Ga1 La1 Zn11 (C2/m, no. 12) by r2SCAN → width of the photon-energy range with hyperbolic dispersion 0.00 eV, mean ε2 over 800–2500 nm (interband only, no Drude term) 47
Hf1 Rh3 Sc2 (Cmmm, no. 65) by r2SCAN → width of the photon-energy range with hyperbolic dispersion 0.00 eV, mean ε2 over 800–2500 nm (interband only, no Drude term) 21
Y2Ni4IrAs3 (P-4m2) by r2SCAN → width of the photon-energy range with hyperbolic dispersion 0.00 eV, mean ε2 over 800–2500 nm (interband only, no Drude term) 38
Ag6Ga2Al (P-1) by r2SCAN → width of the photon-energy range with hyperbolic dispersion 0.00 eV, mean ε2 over 800–2500 nm (interband only, no Drude term) 46